When a Pt atom occupying a Pd lattice site (PtPd) in orthorhombic PdNiGaAs (Pmn2₁, orthorhombic) (site fraction 1/8) is calculated with r2SCAN, the electronic density of states near the Fermi level (within about 0.4 eV) is 0.333 states/eV per atom.